DFT results

At the HSE06 level, monoclinic C<sub>7</sub>H<sub>12</sub>O<sub>2</sub> in P2<sub>1</sub>, No. 4 shows a calculated smallest direct band-gap energy E<sub>g</sub>,dir of 6.69 eV and a calculated E<sub>g</sub>^SOC of 6.69 eV.